DFT results

When an O atom (bonded to 1 In and 3 Zn; 3.38 Å from the defect) at an O vacancy (charge +2; the missing O was bonded to 1 In and 2 Zn; nearest metals Zn at 2.0 Å, In at 2.1 Å, Zn at 2.4 Å, Zn at 3.4 Å and Zn at 3.4 Å) in a-InZnO (In:Zn = 1:1) is calculated with r²SCAN (remark: such values missed their lab check; a learned potential made the glass; includes a lasting rearrangement of the glass; the sign means little, as η is near 1), the quadrupole coupling C_Q of ¹⁷O is 1.68 MHz and the field-gradient asymmetry η is 0.95.

When cleavage along the (11-20) plane of Mg (P63/mmc, no. 194) (fracture between adjacent planes of atoms initially 1.59 Å apart) is calculated with PBEsol on rescaled r2SCAN geometries (remark: not checked against measurements), the relaxed work of separation (both faces together, in the 1×1 cell) is 1.642 J/m², the rigid work of separation (both faces together, unrelaxed) is 1.658 J/m² and the peak traction (in rigid separation, estimated at r2SCAN's peak opening) is 7.60 GPa.

When Bi incorporated on the Mo sublattice (BiMo) in MoSi2 (I4/mmm, no. 139) is calculated with PBEsol on r2SCAN geometries (remark: not checked against measurements; may not be converged with the cell's size), the solution energy (against bulk Bi and bulk Mo) is 7.77 eV.

We ran r2SCAN with semicore states on an O atom (bonded to 2 In and 2 Zn at 1.97 to 2.35 Å) in amorphous InGaZnO_x (In/Ga/Zn molar ratio 1/3/6) (sample 5, generated by quenching, no defect introduced) (remark: such values missed their lab check; a learned potential made the glass) and found that its quadrupole coupling C_Q of ¹⁷O is 3.70 MHz.